Simulation summary

r2SCAN+rVV10+SOC gives Sn3TeSe5 in R3 (+1.5% biaxial strain in the (0001) plane) a volume of 28 Å³ per atom.